Computed values

We ran SevenNet-l3i5 (machine-learned potential) on ScAlSiO in R-3m and found that its lowest zone-center optical phonon frequency (negative if imaginary) is -119.5 cm-1.
We ran PET-MAD-S 1.6 (machine-learned potential) on B1 Ga1 In4 N6 in Cm and found that its lowest zone-center optical phonon frequency (negative if imaginary) is 107.1 cm-1.
When ordered In₀.₅Ga₀.₅Se in P4/mmm is calculated with GGA-PBEsol, the lowest zone-center optical phonon frequency (negative if imaginary) is 52.22 cm-1.
When CoNi2Al in R-3m is calculated with EAM (force field) (remark: doubtful: it relaxed to a cell whose proportions differ from the given one's by over 8%), the lowest zone-center optical phonon frequency (negative if imaginary) is 83.98 cm-1.
We ran SevenNet-0 (machine-learned potential) on CaF2-type PtGa₂ (under biaxial strain of +1.6% in the (001) plane, other dimensions fixed) and found that its lowest zone-center optical phonon frequency (negative if imaginary) is 119.1 cm-1.
We ran PET-OMat-S (machine-learned potential) on CoPdSi2 in P4/mmm and found that its lowest zone-center optical phonon frequency (negative if imaginary) is 36.74 cm-1.
We ran GGA-PBEsol on Mo2 Si6 W1 in C222 (uniaxial [010] strain of -3%) and found that its lowest zone-center optical phonon frequency (negative if imaginary) is 171.7 cm-1.
We ran PET-MAD-S 1.6 (machine-learned potential) on As1 Ga6 P2 Sb3 in Pm and found that its lowest zone-center optical phonon frequency (negative if imaginary) is 49.63 cm-1.
When wurtzite InN in P63mc is calculated with optB88-vdW, the lowest zone-center optical phonon frequency (negative if imaginary) is 82.06 cm-1.
When fluorite-type cobalt disilicide (uniaxial [111] strain of +2%) is calculated with GFN1-xTB (tight binding), the lowest zone-center optical phonon frequency (negative if imaginary) is 296.7 cm-1.
We ran GGA-PBE on InAlP2 in P3m1 (on the lattice of GaAlP2) and found that its lowest zone-center optical phonon frequency (negative if imaginary) is 53.86 cm-1 and its direction-averaged optical dielectric constant is 8.893.
When a free-standing 2D crystal of rhenium ditelluride (ReTe₂) (in the WTe₂ lattice) is calculated with GGA-PBEsol, the lowest zone-center optical phonon frequency (negative if imaginary) is 119.7 cm-1.
We ran PET-OMat-S (machine-learned potential) on CsRe2P2 in I4/mmm and found that its lowest zone-center optical phonon frequency (negative if imaginary) is 49.36 cm-1.
When C1 Ge1 Si2 in I-42d ((100) biaxial strain, ε = +0.75%) is calculated with PET-OMat-S (machine-learned potential), the lowest zone-center optical phonon frequency (negative if imaginary) is 148.3 cm-1.
We ran r²SCAN on ordered InP₀.₆As₀.₄ in I-4m2 and found that its lowest zone-center optical phonon frequency (negative if imaginary) is 47.09 cm-1.
We ran PET-OMAD-S (machine-learned potential) on a free-standing 2D crystal of plumbous chloride (PbCl₂) and found that its lowest zone-center optical phonon frequency (negative if imaginary) is 83.00 cm-1.
We ran PBE+D3(BJ) on Mo1 S1 Se1 in P-3m1 (under biaxial strain of -4.5% in the (0001) plane, other dimensions fixed) and found that its lowest zone-center optical phonon frequency (negative if imaginary) is 40.49 cm-1.
When Ge2 Si1 in C2/m (at 8 GPa) is calculated with DFT-LDA, the lowest zone-center optical phonon frequency (negative if imaginary) is 81.73 cm-1.
When ordered Zr₀.₅Ti₀.₅O₂ in I-4m2 (uniaxial [001] strain of +3%) is calculated with GGA-PBE, the lowest zone-center optical phonon frequency (negative if imaginary) is -141.2 cm-1.
We ran SevenNet-l3i5 (machine-learned potential) on PdPt2Ni3Si6 in P4mm and found that its lowest zone-center optical phonon frequency (negative if imaginary) is 47.61 cm-1.
We ran GGA-PBEsol on BaYAs in I4/mmm and found that its lowest zone-center optical phonon frequency (negative if imaginary) is -41.49 cm-1.
We ran DFT-LDA on Sn2GeSi in P-4m2 (at 6 GPa) and found that its lowest zone-center optical phonon frequency (negative if imaginary) is 48.62 cm-1.
We ran SevenNet-l3i5 (machine-learned potential) on ordered Zr₀.₄Ti₀.₆N in C2/m and found that its lowest zone-center optical phonon frequency (negative if imaginary) is 139.8 cm-1.
We ran GGA-PBEsol on As1 Ga1 P1 Sb1 in Pmm2 and found that its lowest zone-center optical phonon frequency (negative if imaginary) is 35.88 cm-1.
When HfW in Pm-3m (+2.4% biaxial strain in the (110) plane) is calculated with GGA-PBEsol, the lowest zone-center optical phonon frequency (negative if imaginary) is 145.2 cm-1.
When aluminium nitride (AlN) (uniaxial [0001] strain of -2%) is calculated with MEAM (force field), the lowest zone-center optical phonon frequency (negative if imaginary) is 211.8 cm-1.
When Ca1 Ga1 H1 Si1 in P3m1 (in the CaGaGeH lattice) is calculated with r²SCAN, the lowest zone-center optical phonon frequency (negative if imaginary) is 146.1 cm-1.
We ran r²SCAN on a free-standing 2D crystal of ordered WSe₀.₅Te₁.₅ and found that its lowest zone-center optical phonon frequency (negative if imaginary) is 76.56 cm-1.
We ran GGA-PBE on ordered In₀.₅Ga₀.₅Sb₀.₅As₀.₅ in R3m and found that its lowest zone-center optical phonon frequency (negative if imaginary) is 40.10 cm-1.
We ran MACE-MPA-0 (machine-learned potential) on BaTiS3 in P3m1 and found that its lowest zone-center optical phonon frequency (negative if imaginary) is 69.86 cm-1.
When rhombohedral Sb in R-3m is calculated with r²SCAN, the lowest zone-center optical phonon frequency (negative if imaginary) is 112.7 cm-1.
When S1 Se1 Sn1 in P-3m1 is calculated with PET-MAD-S 1.6+D3(BJ) (machine-learned potential), the lowest zone-center optical phonon frequency (negative if imaginary) is 26.55 cm-1.